Simulation summary

- Ag3NbBr2Cl6 (C2/m): r2SCAN+rVV10 mean atoms-in-molecules (AIM) charge on Ag 0.60 e, mean atoms-in-molecules (AIM) charge on Nb 2.37 e, mean atoms-in-molecules (AIM) charge on Br -0.44 e, mean atoms-in-molecules (AIM) charge on Cl -0.55 e
- Sc5Sb2As (Pnma): DFT (r2SCAN) mean atoms-in-molecules (AIM) charge on Sc 1.26 e, mean atoms-in-molecules (AIM) charge on Sb -2.03 e, mean atoms-in-molecules (AIM) charge on As -2.23 e
- MnFe3Nb8O24 (P1): r2SCAN+U mean atoms-in-molecules (AIM) charge on Mn 1.63 e, mean atoms-in-molecules (AIM) charge on Fe 1.56 e, mean atoms-in-molecules (AIM) charge on Nb 2.84 e, mean atoms-in-molecules (AIM) charge on O -1.21 e
- LaMgIn2 (P4/mmm): DFT (r2SCAN) mean atoms-in-molecules (AIM) charge on La 1.12 e, mean atoms-in-molecules (AIM) charge on Mg 1.10 e, mean atoms-in-molecules (AIM) charge on In -1.11 e
- Ag3Ga4 (P-1): DFT (r2SCAN) mean atoms-in-molecules (AIM) charge on Ag -0.19 e, mean atoms-in-molecules (AIM) charge on Ga 0.15 e
- AgPtIO6 (P-31c): DFT (r2SCAN) mean atoms-in-molecules (AIM) charge on Ag 0.87 e, mean atoms-in-molecules (AIM) charge on Pt 1.65 e, mean atoms-in-molecules (AIM) charge on I 3.36 e, mean atoms-in-molecules (AIM) charge on O -0.98 e
- HfZn (Pm-3m): DFT (r2SCAN) mean atoms-in-molecules (AIM) charge on Hf 1.06 e, mean atoms-in-molecules (AIM) charge on Zn -1.06 e
- TiMnPtGa (F-43m): DFT (r2SCAN) mean atoms-in-molecules (AIM) charge on Ti 1.36 e, mean atoms-in-molecules (AIM) charge on Mn 0.24 e, mean atoms-in-molecules (AIM) charge on Pt -1.72 e, mean atoms-in-molecules (AIM) charge on Ga 0.11 e
- La3Co7C2 (R-3m): DFT (r2SCAN) mean atoms-in-molecules (AIM) charge on La 1.12 e, mean atoms-in-molecules (AIM) charge on Co -0.17 e, mean atoms-in-molecules (AIM) charge on C -1.09 e
- La2Mg17Ru4 (I-42m): DFT (r2SCAN) mean atoms-in-molecules (AIM) charge on La 0.84 e, mean atoms-in-molecules (AIM) charge on Mg 1.15 e, mean atoms-in-molecules (AIM) charge on Ru -5.32 e
- K3Na2TlF6 (C2/m): DFT (r2SCAN) mean atoms-in-molecules (AIM) charge on K 0.87 e, mean atoms-in-molecules (AIM) charge on Na 0.90 e, mean atoms-in-molecules (AIM) charge on Tl 0.81 e, mean atoms-in-molecules (AIM) charge on F -0.87 e
- ordered Ba3Mg0.5Zn0.5 (I4/mmm): DFT (r2SCAN) mean atoms-in-molecules (AIM) charge on Ba 0.44 e, mean atoms-in-molecules (AIM) charge on Mg -1.21 e, mean atoms-in-molecules (AIM) charge on Zn -1.42 e
- CuSc2SbO6 (R3): DFT (r2SCAN) mean atoms-in-molecules (AIM) charge on Cu 0.74 e, mean atoms-in-molecules (AIM) charge on Sc 2.13 e, mean atoms-in-molecules (AIM) charge on Sb 2.99 e, mean atoms-in-molecules (AIM) charge on O -1.33 e
- Sn4Se3S2 (C2/m): r2SCAN+rVV10 mean atoms-in-molecules (AIM) charge on Sn 1.09 e, mean atoms-in-molecules (AIM) charge on Se -0.82 e, mean atoms-in-molecules (AIM) charge on S -0.95 e
- Pb5TeO8 (P21/c): DFT (r2SCAN) mean atoms-in-molecules (AIM) charge on Pb 1.33 e, mean atoms-in-molecules (AIM) charge on Te 3.38 e, mean atoms-in-molecules (AIM) charge on O -1.25 e
- GaBr (C2/m): r2SCAN+rVV10 mean atoms-in-molecules (AIM) charge on Ga 0.55 e, mean atoms-in-molecules (AIM) charge on Br -0.55 e